Calculated properties

Calculations on the (10-10) MoN surface [#194] (film 9.9 angstroms in thickness) with DFT-r2SCAN (remark: doubtful: it includes the strain energy of another functional's geometry) yield a specific surface energy of 2.14 J/m2. Calculations on the (110) B2 AlRu surface (film 4.2 angstroms in thickness) with DFT-PBE (remark: doubtful: it includes the strain energy of another functional's geometry) yield a specific surface energy of 2.35 J/m2.